First-principles data

Crystal & Case & Functional & Result \\
\hline
gaseous SiHMeCl & name: chlorohydrido(methyl)silicon & ωB97M-V//ωB97X-D3(BJ) & Si 3p contribution to the orbital occupied by the extra electron at the optimized anion geometry 55 %; Si 3s contribution to the orbital occupied by the extra electron at the optimized anion geometry 22 %; Cl 3p contribution to the orbital occupied by the extra electron at the optimized anion geometry 9 %; H 1s contribution to the orbital occupied by the extra electron at the optimized anion geometry 8 %; root-mean-square radius of the excess electron's orbital at the optimized anion geometry 1.9 Å \\
gaseous Si(OH)2(OMe) & name: dihydroxo(methoxo)silicon & ωB97M-V//ωB97X-D3(BJ) & Si 3p contribution to the orbital occupied by the extra electron at the optimized anion geometry 36 %; Si 3s contribution to the orbital occupied by the extra electron at the optimized anion geometry 31 %; O 2p contribution to the orbital occupied by the extra electron at the optimized anion geometry 20 %; H 1s contribution to the orbital occupied by the extra electron at the optimized anion geometry 5 %; excess-electron orbital weight outside the occupied free-atom shells (relaxed anion) 5 %; root-mean-square radius of the excess electron's orbital at the optimized anion geometry 1.8 Å \\
gaseous SiH(NHtBu)2 & name: bis(tert-butylamido)hydridosilicon & ωB97M-V//ωB97X-D3(BJ) & Si 3p contribution to the orbital occupied by the extra electron at the optimized anion geometry 55 %; Si 3s contribution to the orbital occupied by the extra electron at the optimized anion geometry 20 %; N 2p contribution to the orbital occupied by the extra electron at the optimized anion geometry 13 %; H 1s contribution to the orbital occupied by the extra electron at the optimized anion geometry 4 %; root-mean-square radius of the excess electron's orbital at the optimized anion geometry 1.9 Å \\
gaseous Si(SiH3)F2 & name: difluoro(silyl)silicon & ωB97M-V//ωB97X-D3(BJ) & Si 3p contribution to the orbital occupied by the extra electron at the optimized anion geometry 55 %; Si 3s contribution to the orbital occupied by the extra electron at the optimized anion geometry 24 %; F 2p contribution to the orbital occupied by the extra electron at the optimized anion geometry 10 %; H 1s contribution to the orbital occupied by the extra electron at the optimized anion geometry 5 %; excess-electron orbital weight outside the occupied free-atom shells (relaxed anion) 5 %; root-mean-square radius of the excess electron's orbital at the optimized anion geometry 2.0 Å \\
gaseous SiH2(NSi2H6) & name: (disilylamido)dihydridosilicon & ωB97M-V//ωB97X-D3(BJ) & Si 3p contribution to the orbital occupied by the extra electron at the optimized anion geometry 67 %; Si 3s contribution to the orbital occupied by the extra electron at the optimized anion geometry 20 %; H 1s contribution to the orbital occupied by the extra electron at the optimized anion geometry 9 %; root-mean-square radius of the excess electron's orbital at the optimized anion geometry 1.8 Å \\
gaseous Si(CF3)Cl2 & name: dichloro(trifluoromethyl)silicon & ωB97M-V//ωB97X-D3(BJ) & Si 3p contribution to the orbital occupied by the extra electron at the optimized anion geometry 38 %; Si 3s contribution to the orbital occupied by the extra electron at the optimized anion geometry 28 %; Cl 3p contribution to the orbital occupied by the extra electron at the optimized anion geometry 22 %; root-mean-square radius of the excess electron's orbital at the optimized anion geometry 1.9 Å \\